Task: estimate the DFT (PBEsol) result for epsilon-FeSi in P213.
Answer: volume per atom 10.8 A^3/atom

Q: What does DFT (PBE) give for a (100)-oriented surface of WTiO₄ in I4̄m2 (7.8 Å film)?
A: The work function Φ is 3.84 eV.

Q: What does DFT (PBEsol) give for the (11-20) surface of TiHfCN in R3m (4.7 Å film)?
A: The D(E) averaged from about 0.2 eV below to about 0.2 eV above E_F is 0.337 states/eV per atom.

Q: What does PET-MAD-S 1.6 (machine-learned potential) give for a (100)-oriented surface of HfWO₄ in Pmn2₁ (7.6 Å film)?
A: The E_surf is 1.58 J/m^2.

Q: What does DFT (PBE) give for Ru4CuAg3 in R-3m (remark: doubtful: it includes the strain energy of another functional's geometry)?
A: The energy of mixing ΔE_mix (reference states: RuCu and RuAg, both in space group R3̄m) is 23.02 meV atom⁻¹.

Q: What does r2SCAN+rVV10 give for neutral selenium on the tellurium site (Se_Te) (site 4 of 5) in BiSb₃SeTe₅ in Cm (30-atom cell, from the pure elements) (remark: doubtful: it includes the strain energy of another functional's geometry)?
A: The energy of formation is -0.14 eV.

Q: What does PET-OMat-S (machine-learned potential) give for a (112̄0)-oriented surface of Mg₃P₂ in P3̄m1 (8.3 Å film)?
A: The E_surf is 0.81 J/m^2.

Task: estimate the DFT-LDA result for substitutional zinc (Zn_Ni) in fcc Ni (12.5% Zn).
Answer: unit-cell parameter a 3.450 Å, mean dopant-site bond length (CN = 12) 2.440 Å and relative change in volume per atom 2.171 %

Task: estimate the PET-MAD-S 1.6 (machine-learned potential) result for Ga3Al3P4Sb2 in Pmm2.
Answer: VRH shear modulus G 39.96 GPa, Hill Young's modulus E_H 100.1 GPa, polycrystalline Poisson's ratio ν (Hill average) 0.252 and Vickers hardness (empirical model) 6.034 GPa

Task: estimate the SevenNet-0 (machine-learned potential) result for a (112̄0)-oriented surface of CoNiCu in P3m1 (6.3 Å film).
Answer: E_surf 1.86 J/m^2

Task: estimate the PBE+D3 result for a freestanding sheet of Pb₃SnI₈.
Answer: electron affinity (EA) 3.76 eV

Task: estimate the r2SCAN meta-GGA result for TiNbRu₂ in P4/mmm.
Answer: D(E) averaged from about 0.2 eV below to about 0.2 eV above E_F 0.677 states/eV per atom and average band velocity magnitude at E_F 3.790 10⁵ m/s